DFT results

At the r²SCAN-L level, Ta₃Ti₂CN₄ (space group P6̄m2) shows a cell volume per atom of 10.7 Å3/atom.